First-principles data

## Rb2Cd2BrCl5 (Pmc2_1, No. 26), (210) slab
r2SCAN+rVV10 results
E_surf: 0.34 J/m^2

## SrSnSi5N8 (Pmn2_1, No. 31)
HSE06 hybrid DFT results
cell volume per atom: 12.2 Å^3/atom